Q: What does GLLB-SC give for Ba$_{2}$S$_{2}$Se$_{2}$Sn (P2$_{1}$/m, monoclinic) (remark: doubtful)?
A: The direction-averaged hole mass m$_{h}$ (harmonic mean) is 0.550 m₀.

Q: What does LAK give for NbF$_{5}$ (niobium fluoride) (P4/n, tetragonal) (at 6 GPa) (remark: doubtful)?
A: The direction-averaged hole mass m$_{h}$ (harmonic mean) is 5.197 m₀.